Calculated properties

## monoclinic Ta2Nb5 [C2/m, no. 12]
GGA-PBEsol results
density of electronic states g(E) within roughly 0.4 eV on either side of the Fermi level: 1.344 states/eV per atom